Calculated properties

1. VOBr2 (Immm): r²SCAN+rVV10 net spin moment 0.00 μB per atom
2. NaAgZr2F11 (P-1): PBE net spin moment 0.07 μB per atom